Compound & Symmetry & Case & Theory & Remark & Energy relative to the ordered C2/m structure [meV per atom] \\
\hline
WOBr2I2 & P-1 & P-1 chemical order, 57% hetero-pairs & MACE-MPA-0 (machine-learned potential) & doubtful: it includes the strain energy of another functional's geometry & -8.457 \\